| crystal | symmetry | method | remark | energy of mixing from LaPt4Ga6 and LaNi4Ga6 in the P-6m2 structure [meV/atom] |
|---|---|---|---|---|
| LaNiPt₃Ga₆ | P6̄m2 | r²SCAN | doubtful | -3.604 |